First-principles data

Sn₃GeTe₄ [P4/mmm] | r2SCAN+rVV10 | ⟨V_Bader⟩(Sn) 25.1 Å3 | ⟨V_Bader⟩(Ge) 22.2 Å3 | ⟨V_Bader⟩(Te) 36.4 Å3
YSc₂Pd₄Zn [R3̄m] | r2SCAN meta-GGA | formation energy from the elements -0.81 eV atom⁻¹